Calculated properties

We ran DFT (PBEsol) on intermetallic Zr₃MoCu₂ (P4/mmm) and found that its B_0 is 135 GPa. We ran HSE06 hybrid DFT on InBN₂ (P4̄m2) (uniaxially strained by +3% along [001]) and found that its theoretical energy gap is 1.7 eV. We ran r2SCAN meta-GGA on intermetallic Co₃IrPt₈ (C2/m) and found that its net magnetization is 0.8 Bohr magnetons per atom. When ordered TiPtNiIn₀.₅Al₀.₅ (P4̄m2) (pressure: 6 GPa) is calculated with DFT (PBEsol), the DOS within ~0.2 eV of E_F is 0.791 states/eV per atom.